Q: What does r2SCAN+D3(BJ) give for a nanosheet of Mo2WS6 [Cm] (2 layers)?
A: The cleavage energy is 0.47 J/m².

Task: estimate the HSE result for the Nb2O2F3 (001) surface [C2/c] (8.1 Å film).
Answer: computed band gap 0.00 eV